{"formula": "SiBiTe3", "sg": "R-3, No. 148", "case": "nanosheet, thickness of 3 layers", "xc": "r2SCAN+D3(BJ)", "electron effective mass m* [m0]": 0.13}
{"formula": "BaPd5Ga2", "sg": "Immm", "xc": "SOGGA", "remark": "doubtful: it includes the strain energy of another functional's geometry", "E_form [eV per atom]": -0.6}